Computed values

| formula | case | theory | remark | result |
|---|---|---|---|---|
| Al(N(CH3)2)3* + RhCl3* → Al(N(CH3)2)3Cl* + RhCl2* on the Al/Rh-terminated RhAl(110) surface | - | r2SCAN+rVV10//rev-vdW-DF2 | the same calculation in rev-vdW-DF2 missed its lab check; only an estimate, as no saddle converged | activation energy relative to the separately adsorbed reactants 0.35 eV |
| c-silicon | point defect Cu_Si, charge -2, spin 1/2, about Cs symmetry, nucleus: Cu with 4 Si at 2.27 to 2.31 Å, part of the defect, 2.31 Å from the atom with the most spin | DD-PBE0 on HSE06 geometries | transition-metal guests' couplings missed their lab check; much of the isotropic part may be the PAW potential's error; the orbital term is left out, and may be large | Fermi contact contribution to the ⁶³Cu hyperfine coupling -27.9 MHz |
| *SiH3 → *SiH2 + *H over Mo(111) | - | rev-vdW-DF2 | - | length of the breaking Si-H bond in the transition state 1.83 Å; ν_imag of the transition state (magnitude, slab frozen) 596 cm⁻¹; total net Bader charge of the adsorbed species in the TS geometry -0.77 e; zero-point vibrational energy correction to the forward reaction barrier -0.06 eV |
| atomic H adsorbed on β-Si3N4(0001) with 6.0 F and 6.0 NH per nm² | 0.67/nm² coverage | rev-vdW-DF2//r2SCAN+rVV10 | not checked against measurements | binding energy to the surface (negative if bound) -0.09 eV; adsorption energy relative to ½ H2 2.34 eV |